Calculated properties

- monoclinic SrCa2LaNiFeNb2O12 (010) surface (space group Cc, monoclinic): DFT (r2SCAN) surface energy 1.56 J/m2